Simulation summary

r2SCAN predicts that Mn<sub>2</sub>Pd<sub>3</sub>CuIn<sub>2</sub> (R3m, rhombohedral) has a mass density of 9.42 g cm⁻³, an E<sub>compound</sub> − E<sub>competing</sub> phases of 33 meV atom⁻¹, a cohesive energy E<sub>c</sub> of 3.86 eV per atom and a Fermi-level density of states of 0.33 per eV per atom.
HSE06 gives Sr<sub>4</sub>Zr<sub>3</sub>TiO<sub>12</sub> (P-1, triclinic) a volume of 13.3 Å3/atom.
r²SCAN+U predicts that K<sub>2</sub>CeMnO<sub>4</sub> (P2/m, monoclinic) has a largest local moment of 4.29 μB, a volume magnetization μ<sub>0M</sub> of 0.00 T and a ferromagnetic stabilization energy relative to the lowest competing magnetic order of -1 meV per magnetic atom.
r2SCAN predicts that the PbLaO (0 0 1) surface (P4/nmm, tetragonal) has a specific surface energy of 0.74 J/m2.
HSE06 predicts that CuMg<sub>2</sub>AlSe<sub>4</sub> (I-42m, tetragonal) has a calculated energy band gap of 2.71 eV.
r2SCAN gives Ra<sub>2</sub>Ru<sub>3</sub>O<sub>8</sub> (C2/m, monoclinic) a bulk modulus of 114 GPa.
r2SCAN gives AgCuHgSiSe<sub>4</sub> (I-4, tetragonal) a G-modulus of 19 GPa and a Young's modulus (Y) of 51 GPa.
r²SCANh gives Ti15SnO32 (P-4m2) a total magnetic moment per atom of 0.00 μB/atom.
the study of adsorption in HSE06 (starting from r²SCAN's structures) predicts that the (01-11) surface plane of SrGe<sub>2</sub> (strontium digermanide) (P-3m1, trigonal) has a ΔE_H* (HSE06) of -0.34 eV, a ΔE_S* (HSE06) of -1.32 eV and a HSE06 adsorption energy of H relative to that of S of 0.98 eV.
PBE0 gives Ba15CdO4F24 (Cm) a mass density of 4.81 g cm⁻³ and an E<sub>compound</sub> − E<sub>competing</sub> phases of 59 meV atom⁻¹.
r2SCAN predicts that Sc<sub>4</sub>GeSe<sub>3</sub> (I4/mmm, tetragonal) has a mass density of 4.95 g cm⁻³, an E<sub>compound</sub> − E<sub>competing</sub> phases of -2 meV atom⁻¹, a cohesive energy E<sub>c</sub> of 5.11 eV per atom and a Fermi-level density of states of 0.41 per eV per atom.
r²SCAN+rVV10 gives BaPt<sub>2</sub> (Fd-3m, cubic) a G-modulus of 46 GPa and a Young's modulus (Y) of 122 GPa.